Simulation summary

With HSE06, we obtain for SrGe₅(P₂Se₆)₃ (No. 7) a calculated Eg of 2.37 eV.
With HSE06, we obtain for Sn3Te2Se (P3m1) a calculated Eg of 0.20 eV.